DFT results

formula  space group  system  theory  energy relative to the unstrained cell [meV/atom]  mean in-plane stress, positive in tension [GPa]
In₃P₂Sb  No. 156  +1% biaxial strain in the (0001) plane  LDA  2.069  1.178
ordered MoSe₀.₅Te₁.₅  No. 156  +1.5% biaxial strain in the (0001) plane, other dimensions held  CHGNet 0.3.0+D3(BJ) (machine-learned potential)  5.944  2.419